Simulation summary

At the DD-PBE0 on HSE06 geometries level, the Ti_Zr–C_O center in baddeleyite (ZrO2) (charge -1, spin 1/2, on the O site with 4 Zr at a mean 2.21 Å, about C1 symmetry, nucleus: Zr with 6 O at 2.04 to 2.30 Å and 1 C at 2.35 Å, 2.35 Å from the atom with the most spin) (remark: this charge is never the stable one) shows an atomic spin population (Voronoi partitioning) of 0.083 electrons.

At the HSE06 hybrid DFT level, Ti_i in zircon-type ZrSiO4 (remark: a lower state may be missing; a charge may not be stable; the carriers may be the host's own; this method missed its lab check) shows a minimum stable charge q_min of -2 e.